{"compound": "orthorhombic ordered Mg0.5Zn1.5PbTe3", "space_group": "Pmm2", "method": "HSE06 hybrid DFT", "formation energy [eV/atom]": -0.5}
{"compound": "CaPtO3", "space_group": "Cmcm", "system": "+2.25% shear strain between [100] and [010]", "method": "DFT-LDA", "mean electron effective mass [m_e]": 1.03}
{"compound": "trigonal Co5Pd", "space_group": "P-3m1", "method": "BLYP", "net magnetic moment [μB/atom]": 1.5}
{"compound": "AuTlBr4", "space_group": "C2/m", "method": "rev-vdW-DF2", "mean electron effective mass [m_e]": 0.64}
{"compound": "MoCo4Ga3", "space_group": "P4/mmm", "method": "r2SCAN meta-GGA", "formation energy [eV/atom]": -0.1}
{"compound": "hexagonal cesium manganese bromide", "space_group": "P6_3/mmc", "system": "biaxial ε∥ = +1%, (0001) plane", "method": "PET-OMat-S (machine-learned potential)", "remark": "not the ground state", "energy relative to the unstrained cell [meV/atom]": 0.520, "mean in-plane stress, positive in tension [GPa]": 0.232}
{"compound": "PbSrSTe", "space_group": "R3m", "method": "PET-MAD-S 1.6+D3(BJ) (machine-learned potential)", "volume [Å³/atom]": 31}
{"compound": "rhombohedral Mn3Pt2Fe3", "space_group": "R-3m", "method": "PBEsol+DMFT", "remark": "not the ground state", "largest lasting moment of a d shell in the paramagnet [μB]": 3.668, "largest instantaneous moment of a d shell [μB]": 3.807}
{"compound": "monoclinic Rh6Pt", "space_group": "C2/m", "system": "+0.8% strain applied along the [010] axis", "method": "HSE06 hybrid DFT", "volume [Å³/atom]": 14}
{"compound": "trigonal TiSn3S7Te", "space_group": "P3m1", "system": "+1.2% strain applied along the [11-20] axis", "method": "DFT-LDA", "calculated band gap [eV]": 0.0}
{"compound": "tetragonal ScRhInAl4", "space_group": "P4/mmm", "method": "r2SCAN meta-GGA", "density of states within about 0.2 eV of the Fermi level [states/eV per atom]": 0.268, "shear modulus (Hill average) [GPa]": 63.65, "Young's modulus (Hill average) [GPa]": 158.7, "elastic constant C11 [GPa]": 211.8, "elastic constant C12 [GPa]": 43.98, "elastic constant C13 [GPa]": 58.19}
{"compound": "americium oxybromide", "system": "ultrathin sheet, ε_biax = +2.25% in plane", "method": "LDA+U+SOC", "largest spin moment on one atom [μB]": 5.696, "largest orbital moment on one atom, in size [μB]": 1.704}
{"compound": "C2Cl4N3Bi", "space_group": "Cmcm", "method": "PET-OMat-S (machine-learned potential)", "remark": "doubtful: it includes the strain energy of another functional's geometry", "formation energy [eV/atom]": -0.1}
{"compound": "cubic ZrAg3S4", "space_group": "P-43m", "method": "OFR2", "volume [Å³/atom]": 27}
{"compound": "tetragonal RuIn3", "space_group": "P4_2/mnm", "system": "biaxial ε∥ = +3%, (110) plane", "method": "GGA-PBEsol", "remark": "doubtful: the gap is so narrow that the bands may be crossed or inverted", "calculated band gap [eV]": 0.1}
{"compound": "monoclinic Mo16AgAu", "space_group": "C2/m", "system": "+1.6% strain applied along the [100] axis", "method": "r2SCAN+SOC", "calculated band gap [eV]": 0.0}
{"compound": "orthorhombic NiCu3O6", "space_group": "Cmmm", "method": "r2SCAN+rVV10", "density of states within about 0.2 eV of the Fermi level [states/eV per atom]": 0.244, "spin polarisation near the Fermi level [%]": -18.39, "largest spin moment on one atom [μB]": 0.948}
{"compound": "tetragonal Y2Sn", "space_group": "P4/nmm", "method": "GGA-PBEsol", "volume [Å³/atom]": 28}
{"compound": "monoclinic Sr2Si3O8", "space_group": "C2/m", "method": "MACE-MPA-0 (machine-learned potential)", "volume [Å³/atom]": 12}
{"compound": "orthorhombic Ni5Al6", "space_group": "Immm", "method": "PET-OMat-S (machine-learned potential)", "shear modulus (Hill average) [GPa]": 70.98, "Young's modulus (Hill average) [GPa]": 182.4, "Poisson's ratio (Hill average)": 0.285, "longitudinal speed of sound in a polycrystal [km/s]": 6.627, "transverse speed of sound in a polycrystal [km/s]": 3.635, "elastic Debye temperature [K]": 515.8}
{"compound": "orthorhombic lead carbonate", "space_group": "Pmmn", "method": "GGA-PBEsol", "mean electron effective mass [m_e]": 1.73}
{"compound": "orthorhombic MgZr3Ir2NiGa2", "space_group": "Amm2", "method": "HSE06 hybrid DFT", "calculated band gap [eV]": 0.0}
{"compound": "tetragonal InBiV2O8", "space_group": "I-4", "method": "mBJ", "calculated smallest direct gap [eV]": 2.972}
{"compound": "rhombohedral SrZnSSe", "space_group": "R3m", "method": "HSE06 hybrid DFT", "formation energy [eV/atom]": -1.3}
{"compound": "Zr2PbP", "space_group": "P63/mmc", "system": "-1.5% biaxial strain in the (10-10) plane", "method": "BLYP", "remark": "doubtful: the average over energy may be far from the value at the Fermi level itself, and can even change the other way", "density of states within about 0.2 eV of the Fermi level [states/eV per atom]": 0.742}
{"compound": "tetragonal ZrIr2SiGe", "space_group": "I4mm", "method": "GGA-PBEsol", "volume [Å³/atom]": 16}
{"compound": "rhombohedral W2PtAl3", "space_group": "R-3m", "system": "lattice fixed to that of Ta2PtAl3", "method": "HSEsol+SOC", "calculated band gap [eV]": 0.0}
{"compound": "Ti9O17", "space_group": "P-1", "system": "+2% biaxial strain in the (010) plane, other dimensions held", "method": "GGA-PBEsol", "density of states within about 0.4 eV of the Fermi level [states/eV per atom]": 0.536, "energy relative to the unstrained cell [meV/atom]": 11.73, "mean in-plane stress, positive in tension [GPa]": 8.418}
{"compound": "monoclinic Gd6As2P3Te", "space_group": "C2/m", "method": "GGA-PBEsol", "volume [Å³/atom]": 24}
{"compound": "TiSn2SSe5", "space_group": "P3m1", "system": "on the lattice of HfSn2SSe5", "method": "DFT-LDA", "calculated band gap [eV]": 0.3}
{"compound": "hexagonal aluminum monoselenide", "space_group": "P6_3mc", "system": "lattice fixed to that of GaSe", "method": "r2SCAN+D3(BJ)", "bulk modulus [GPa]": 36}
{"compound": "VPt2Al4", "space_group": "R-3m", "system": "+3% uniaxial strain along [1-100], other dimensions held", "method": "PBEsol+DMFT", "remark": "not the ground state", "largest lasting moment of a d shell in the paramagnet [μB]": 2.541, "largest instantaneous moment of a d shell [μB]": 2.939}